crystal, space group, case, theory, remark, result
an isolated pair of neutral O and Ca atoms, -, "lowest electronic state found, spin-unrestricted", scalar-relativistic r²SCAN, -, ⟨S²⟩ at 0.8 Å 0.19; ⟨S²⟩ at 0.9 Å 0.00; ⟨S²⟩ at 1 Å 0.00; ⟨S²⟩ at 1.1 Å 0.00; ⟨S²⟩ at 1.2 Å 0.00; ⟨S²⟩ at 1.3 Å 0.00
isolated neutral Pd–Sn atom pair, -, "lowest state found, E(AB) − E(A) − E(B)", scalar-relativistic CCSD(T), not checked against measurements, V(r = 2.2 Å) -2.353 eV
"InGaZnO4 (amorphous, quench rate = 270 K/ps)", -, "O atom (bonded to 1 In, 1 Ga and 2 Zn; 2.66 Å from the defect) at interstitial H (charge -1; as H on metal; nearest metals Ga at 1.6 Å, Zn at 2.5 Å, Zn at 2.8 Å, Ga at 3.1 Å and Ga at 3.2 Å)", r²SCAN, "not checked against measurements; a learned potential made the glass; usually not the lowest form at this charge; without the cell's charged background, about 0.2 eV higher per unit of positive charge; with the core hole its sign may differ", "O 1s binding energy shift in the initial-state approximation, relative to the O mean in the pristine film -0.78 eV; initial-state oxygen 1s core-electron binding energy minus that of the same atom without the defect -0.26 eV"
Si, -, "Se_Si defect, charge +1, spin 1/2, about Td symmetry, nucleus: Si with 3 Si at 2.34 Å and 1 Se at 2.53 Å, with the most spin, mean of 4 alike", PBEsol on HSE06 geometries, -, integrated spin magnetization in the atom's Voronoi volume 0.095 electrons
"gas-phase dissociative electron attachment e⁻ + 1,3,5-C6H3F3 → C6H3F2 (SMILES Fc1c[c]cc(F)c1) + F⁻", -, "parent molecule: 1,3,5-trifluorobenzene", PBE0-D3(BJ)//ωB97X-D3(BJ), not checked against measurements, 0 K thermochemical limit for the reaction 2.12 eV
gas-phase ligand exchange IrCp(CO)2 + AlH3 → IrH(CO)2 + AlH2Cp, -, -, ωB97X-D3(BJ), -, newly formed Ir–H bond distance in product 1 1.54 angstrom; Mayer bond order (MBO) of the newly formed Ir–H bond in the first product 0.97; first product's Hirshfeld charge on iridium -0.01 e; interatomic distance R(Al-C) of the newly created bond in the second product 2.23 angstrom; Mayer bond index for the Al-C bond formed in the second product 1.88; q_Hirshfeld(Al) in product 2 0.40 e
bulk NiCl2, R-3m, etch reaction NiCl2(s) + CH3CN(g) → NiCl2(CH3CN)(g), rev-vdW-DF2//r²SCAN+rVV10, only r2SCAN+rVV10 has a lab check's verdict, overall reaction energy per removed atom 1.23 eV
yttrium nickel germanide (YNi2Ge2), "I4/mmm, no. 139", r2SCAN lattice parameters and atomic positions, LAK + Boltzmann transport with a constant mean free path, the same calculation in r2SCAN missed its lab check, "initial slope dρ_H/dB of the ordinary Hall resistivity for B ∥ a at 295 K (negative if electron-like) 0.933 ×10⁻¹⁰ m³/C; R_H (ordinary, B → 0, B ∥ c, T = 295 K, negative if electron-like) -0.876 ×10⁻¹⁰ m³/C; ordinary ⟨R_H⟩ (295 K, B → 0, orientation average) 0.330 ×10⁻¹⁰ m³/C"
"Br adsorbed on clean TiN(100), coverage 8.4 nm⁻²", -, "removal of one surface atom as TiBr4(g), 0.71 nm² surface cell", RPBE//r²SCAN+rVV10, not checked against measurements; an upper bound, "lowest removal energy found among the sites, with any ligands supplied by the surface -0.13 eV"
"m-ZrO2 (010) slab in vacuum (P21/c, 6 cation layers)", -, "H2O adsorbed on both faces, 1 per 27 Å² on each", one-shot HSE06 on r²SCAN+rVV10 orbitals and geometries, not checked against measurements; sensitive to the arrangement of H; the k-mesh can miss a band edge, ionisation energy on the higher-vacuum-level side 7.89 eV; ionization energy of the surface with the lower vacuum level 7.62 eV; EA (higher-vacuum-level surface) 2.35 eV; EA (lower-vacuum-level face) 2.09 eV; calculated band gap (counting any surface states) 5.54 eV
a-SiBCN containing 8 at.% H (Si28B24N54C8H10 cell), -, "reaction Si-C + HF → Si-F + H-C of one molecule with one Si-C bond, at one 1.82 Å bond picked for a low transition state, with the attacked Si bonded to 3 N and 1 C, and the leaving C to 1 B and 2 Si at angles of 106° and 133° to the bond, before the molecule comes", r²SCAN+rVV10, the glass is a bond-switching model, QTAIM charge of the attacked Si center 3.04 e; Bader charge on the leaving C atom -2.58 e
Fd-3m germanium host with silicon impurities at 3.12% occupancy of the Ge site (1.4×10²¹ cm⁻³), -, "periodic neutral impurities, r2SCAN lattice of the undoped host, spin-orbit coupling neglected, conduction band minimum taken at the L point", r²SCAN, not checked against measurements, "height of the zone-center valley above the bottom of the conduction band in the pure host -0.062 eV; doping-induced change in the conduction valley offset E_Γ − E_c 0.037 eV; undoped-host conduction valley offset from the CBM at 0.81 along Γ→X 0.346 eV; energy shift upon doping of the conduction valley at 0.81 of the Γ–X distance, measured from the band edge -0.026 eV"
densified amorphous SiO2, -, -, DD-PBE0 on r²SCAN+rVV10 cells, the glass is a bond-switching model, calculated gap including Urbach-type tail states 10.23 eV
V_O near the SiO2/4H-SiC(11-20) interface, -, "0.0 Å into the amorphous SiO2 from interface 1, total charge 0, reaction: Si-Si + H2O → Si-OH + H-Si", HISS, one path at one site in one model; an end point may not be fully relaxed; may include a change elsewhere in the stack; the path dips below its start; not checked against measurements, relative energy of the initial state (zero: separated neutral site and H2O gas molecule) 0.44 eV
the reaction Mo(OH)Cl4* + H* → MoCl4* + H2O* on Si-terminated hexagonal MoSi2(10-11), -, -, optB88-vdW//rev-vdW-DF2, "the same calculation in rev-vdW-DF2 missed its lab check; the surface itself rearranges; the saddle is only one stage's, and another may be higher; DFT didn't follow the whole path", activation barrier with respect to the separately adsorbed reactants 1.99 eV
gas-phase DEA reaction TaClBr3 + e⁻ → TaClBr2 + Br⁻, -, -, r²SCAN-D4//ωB97X-D3(BJ), not checked against measurements; a ground state's spin is unsure, 0 K thermochemical limit for the reaction 0.58 eV